{"formula": "RbK3Cl5", "sg": "C2/m, monoclinic", "xc": "r2SCAN meta-GGA", "average volume per atom [Å3/atom]": 36.5}
{"formula": "CsCoTiO4", "sg": "Pmmn, orthorhombic", "xc": "r²SCAN+rVV10", "average volume per atom [Å3/atom]": 14.3}
{"formula": "Hf4B4Bi3", "sg": "P3m1, trigonal", "case": "no spin", "xc": "r²SCAN+rVV10", "average volume per atom [Å3/atom]": 17.1}
{"formula": "RbCdBr3", "sg": "Pnma, orthorhombic", "xc": "DFT (PBE)", "average volume per atom [Å3/atom]": 33.8}